Computed values

We ran SCAN on monoclinic TaNb3P4 (C2) (remark: doubtful: it includes the strain energy of another functional's geometry) and found that its ΔH_mix relative to NbP (I41md) and TaP (I41md) is -0.671 meV per atom.

We ran GGA-PBEsol on monoclinic Ta3NbP4 (C2) and found that its ΔH_mix relative to NbP (I41md) and TaP (I41md) is -1.293 meV per atom.